First-principles data

Crystal & Symmetry & Theory & Average net Bader charge per Sc atom [e] & Average net Bader charge per Ge atom [e] & Average net Bader charge per O atom [e] \\
\hline
tetragonal GeOSc & P4/nmm & DFT-r2SCAN & 1.94 & -0.57 & -1.37 \\